{"formula": "monoclinic Na3BN2", "sg": "P2_1/c", "xc": "r²SCAN", "wavenumber ν̃ of the most intense IR line [cm^-1]": 1668, "integrated intensity of the strongest infrared absorption band [km/mol]": 1070, "total IR intensity [km/mol]": 2753, "maximum polar LO phonon wavenumber [cm^-1]": 1730}